Calculated properties

formula	space group	system	theory	result
orthorhombic ordered In₀.₄Al₀.₆As₀.₆P₀.₄	Imm2	-	PET-OMat-S (machine-learned potential)	min. optical phonon freq. at Γ (imag. as negative) 54.56 1/cm; direction-averaged lattice contribution to the thermal conductivity at 300 K 17.41 W/m-K; orientation-averaged phonon thermal conductivity at 300 K for isotopically pure material 17.43 W/m-K
tetragonal Pd₂PtAu	P4/mmm	-	DFT-r2SCAN	min. optical phonon freq. at Γ (imag. as negative) 69.56 1/cm
orthorhombic ordered Mg₀.₅Zn₀.₅Te	Pmc2₁	ε_biax = +2.4% in the (100) plane	DFT-r2SCAN	min. optical phonon freq. at Γ (imag. as negative) 41.38 1/cm; average ε∞ 6.189; zero-frequency electronic refractive index (directional average) 2.488
tetragonal TiNb₂Mn₃	P4/mmm	-	DFT-r2SCAN	min. optical phonon freq. at Γ (imag. as negative) 102.3 1/cm
rhombohedral Sc₄Au₃In	R3̄m	at p = 4.5 GPa	DFT-HSE06	min. optical phonon freq. at Γ (imag. as negative) 26.13 1/cm
CsTaOI3Br	P1	-	HSE06+D3(BJ)	min. optical phonon freq. at Γ (imag. as negative) 38.98 1/cm
In2Al2PBi3	R3m	-	DFT-PBEsol	min. optical phonon freq. at Γ (imag. as negative) 19.09 1/cm
rhombohedral ordered SnGe₁.₅Si₀.₅N₄	R3m	[0001] axis strained uniaxially by -0.75%	DFT-PBEsol	min. optical phonon freq. at Γ (imag. as negative) 115.4 1/cm; direction-averaged lattice contribution to the thermal conductivity at 300 K 15.93 W/m-K; in-plane (⊥ c) lattice thermal conductivity at 300 K 15.11 W/m-K; c-axis lattice thermal conductivity at 300 K 17.56 W/m-K; orientation-averaged phonon thermal conductivity at 300 K for isotopically pure material 16.43 W/m-K